Simulation summary

Calculations on Al1 Zn1 (space group P6_3/mmc) with r2SCAN yield a V/N of 15 Å^3/atom.